HSE06 + SOC predicts that electrons in cubic Ag2O (space group Pn-3m) has a Seebeck coefficient at 300 K and a carrier concentration of 1e+18 cm⁻³ of -410 μV K⁻¹, a Seebeck coefficient at 300 K and a carrier concentration of 1e+19 cm⁻³ of -219 μV K⁻¹ and a Seebeck coefficient at 300 K and a carrier concentration of 1e+20 cm⁻³ of -71 μV K⁻¹. r²SCAN + SOC gives mobile electrons in GaCa6N5 (space group No. 193) (remark: The undoped crystal's own electrons and holes change the coefficient by 10 μV/K or more up to 10¹⁸ per cm³ at 900 K, and the second set's often at heavier doping and lower temperature too. Those values hang on the gap, and on giving electrons and holes the same relaxation time. r2SCAN usually makes a gap too narrow. HSE06 gives these bands a gap of 1.63 eV) a Seebeck coefficient at 300 K and a carrier concentration of 1e+18 cm⁻³ of -372 μV K⁻¹, a Seebeck coefficient at 300 K and a carrier concentration of 1e+19 cm⁻³ of -185 μV K⁻¹ and a Seebeck coefficient at 300 K and a carrier concentration of 1e+20 cm⁻³ of -57 μV K⁻¹. r²SCAN + SOC gives mobile electrons in Ti2PbO6 (space group No. 12) a Seebeck coefficient at 300 K and a carrier concentration of 1e+18 cm⁻³ of -462 μV K⁻¹, a Seebeck coefficient at 300 K and a carrier concentration of 1e+19 cm⁻³ of -268 μV K⁻¹, a Seebeck coefficient at 300 K and a carrier concentration of 1e+20 cm⁻³ of -106 μV K⁻¹ and a Seebeck coefficient at 300 K and a carrier concentration of 1e+21 cm⁻³ of -43 μV K⁻¹. r²SCAN + SOC predicts that electrons in BaNbO2N (space group P4mm) has a Seebeck coefficient at 300 K and a carrier concentration of 1e+18 cm⁻³ of -508 μV K⁻¹, a Seebeck coefficient at 300 K and a carrier concentration of 1e+19 cm⁻³ of -313 μV K⁻¹, a Seebeck coefficient at 300 K and a carrier concentration of 1e+20 cm⁻³ of -140 μV K⁻¹ and a Seebeck coefficient at 300 K and a carrier concentration of 1e+21 cm⁻³ of -26 μV K⁻¹. HSE06 + SOC gives mobile electrons in Zn2AsO5H (space group No. 2) a Seebeck coefficient at 300 K and a carrier concentration of 1e+18 cm⁻³ of -366 μV K⁻¹, a Seebeck coefficient at 300 K and a carrier concentration of 1e+19 cm⁻³ of -179 μV K⁻¹ and a Seebeck coefficient at 300 K and a carrier concentration of 1e+20 cm⁻³ of -52 μV K⁻¹. r²SCAN + SOC predicts that mobile electrons in InPd5As (space group No. 123) (remark: The undoped crystal's own electrons and holes change the coefficient by 10 μV/K or more up to 10²¹ per cm³ at 300 K, up to 10²¹ at 600 K and up to 10²¹ at 900 K, and the second set's often at heavier doping and lower temperature too. Those values hang on the overlap, and on giving electrons and holes the same relaxation time. r2SCAN can close a real gap) has a Seebeck coefficient at 300 K and a carrier concentration of 1e+18 cm⁻³ of -2 μV K⁻¹, a Seebeck coefficient at 300 K and a carrier concentration of 1e+19 cm⁻³ of -2 μV K⁻¹, a Seebeck coefficient at 300 K and a carrier concentration of 1e+20 cm⁻³ of -2 μV K⁻¹ and a Seebeck coefficient at 300 K and a carrier concentration of 1e+21 cm⁻³ of -2 μV K⁻¹. r²SCAN + SOC gives mobile electrons in ZnCa5O6 (space group No. 12) a Seebeck coefficient at 300 K and a carrier concentration of 1e+18 cm⁻³ of -384 μV K⁻¹, a Seebeck coefficient at 300 K and a carrier concentration of 1e+19 cm⁻³ of -196 μV K⁻¹ and a Seebeck coefficient at 300 K and a carrier concentration of 1e+20 cm⁻³ of -60 μV K⁻¹. HSE06 + SOC gives holes in Mg4CdS5 (space group I-4m2) a Seebeck coefficient at 300 K and a carrier concentration of 1e+18 cm⁻³ of 660 μV K⁻¹, a Seebeck coefficient at 300 K and a carrier concentration of 1e+19 cm⁻³ of 462 μV K⁻¹, a Seebeck coefficient at 300 K and a carrier concentration of 1e+20 cm⁻³ of 270 μV K⁻¹ and a Seebeck coefficient at 300 K and a carrier concentration of 1e+21 cm⁻³ of 92 μV K⁻¹.